With r²SCAN, we obtain for CaLaPt4 (F-43m, #216) an unscreened plasma frequency of 4.46 eV, an RMS Fermi velocity of 4.38 ×10⁵ m/s and a ρλ of 11.8 ×10⁻¹⁶ Ω m².
With r²SCAN, we obtain for TiV4Fe5 (P4/mmm, #123) an elastic stiffness C11 of 236 GPa, an elastic stiffness C12 of 56.4 GPa, an elastic stiffness C13 of 55.7 GPa, an elastic stiffness C33 of 236 GPa, an elastic stiffness C44 of 91.9 GPa and an elastic stiffness C66 of 91.6 GPa.